MgIn₂ (No. 155) by PET-OMAD-S (machine-learned potential) => volume 23.8 Å³ per atom